Calculated properties

VMo₂Si₆ (Fmmm, orthorhombic), (100) biaxial strain, ε = +1.5% by PBE → cell parameter a 4.500 Å, cell parameter along the b axis 7.973 Å, lattice parameter c 13.75 Å, ρ 5.539 g/cm³, average nearest-neighbor distance 2.606 Å, distance from vanadium to the closest atom in its first coordination shell 2.609 Å